H_i defect in amorphous In-Al-Zn oxide, cation ratio In:Al:Zn = 3:1:2, EF at CBM, ½H2 as reference state, 154-atom structure no. 3; r²SCAN (remark: a learned potential made the glass; not checked against measurements); lowest defect formation energy over all sites, charge state +1 -1.37 eV; defect formation energy at the lowest-energy site (q = -1, only the hydride counted for q = -1) 0.83 eV
hydroxylated α-Al2O3(0001) surface bearing 15.3 bridging OH per nm², reaction O-H* + SiH3Cl → O-SiH3* + HCl (first ligand exchange), periodic cell with a 1.37 nm² cross section; RPBE//r2SCAN+rVV10 (remark: r2SCAN+rVV10 missed its lab check on barriers); barrier height ΔE‡ referenced to the adsorbed reactant state 0.96 eV; energy of the transition state with respect to the infinitely separated reactants 1.09 eV; overall activation energy (maximum energy increase from any state to any later state, including desorption) 1.09 eV
amorphous In-Ga-Zn oxide (In:Ga:Zn = 5:1:6), Zn atom (bonded to 4 O; 2.75 Å from the defect) at interstitial H (charge +1; as a hydroxyl; nearest metals Zn at 2.4 Å, Ga at 2.6 Å, Zn at 2.6 Å, Zn at 2.7 Å and In at 2.8 Å); HSE06 on r2SCAN geometries (remark: such values missed their lab check; a learned potential made the glass); electric quadrupole interaction constant C_Q(⁶⁷Zn) 21.4 MHz
amorphous Ta2O5 with 4.7 OH groups per square nanometer, reaction O-H* + O-AlCl2* → (O)2AlCl* + HCl (later ligand exchange; following O-H* + AlCl3 → O-AlCl2* + HCl; the grafted Al is bonded to one O and two OH of the surface), 1.27 nm² slab cell; transition-state theory on HSE06-D3(BJ)//r2SCAN+rVV10 (remark: r2SCAN+rVV10 missed its lab check on barriers; one patch of a glass that a learned potential made; the products lie above the transition state); log k (base 10, s⁻¹), 100 °C -0.7; log k (base 10, s⁻¹), 200 °C 2.2; log k (base 10, s⁻¹), 300 °C 4.1; log k (base 10, s⁻¹), 400 °C 5.5
cubic scandium oxide, vacancy-mediated F diffusion on the O sublattice, path: the lowest for long-range travel, charge +1; PBEsol (remark: not checked against measurements); migration energy barrier 2.02 eV
hydroxylated h-La2O3(0001) (10.0 OH nm⁻²), band of the La-O stretch of O bonded to Hf and three La (mixed with the La-O stretch of OH bonded to three La; the lower in wavenumber of 2 such; one mode per cell) at the reacting site after the step O-H* + O-HfCl3* → (O)2HfCl2* + HCl (earlier: HfCl4 binds at O-H and loses Cl as HCl), lateral cell size 1.2 nm²; PBEsol (remark: one of several forms of this termination; the product may have lower forms); average bond length for the stretching mode 2.607 Å
wurtzite GaN (P63mc), Cd on Ga's site next to Mg on Ga's site, charge -1, spin 1/2, about Cs symmetry; r2SCAN on HSE06 geometries; integrated spin density summed over all Cd sites 0.05 electrons; integrated spin density summed over all Ga sites -0.02 electrons; integrated spin density summed over all Mg sites 0.00 electrons; integrated spin density summed over all N sites 0.97 electrons
amorphous phase of InGaZnO4 (3 K/ps quench), Zn atom (neighbours O at 1.92, 1.93, 2.01 and 2.04 Å; nearest metal Ga at 2.83 Å), defect-free, melt-quenched sample 6; HSE06 ΔSCF on r2SCAN geometries (remark: not checked against measurements; a learned potential made the glass); ΔEB(Zn 2p) with respect to the pristine-film Zn average -0.18 eV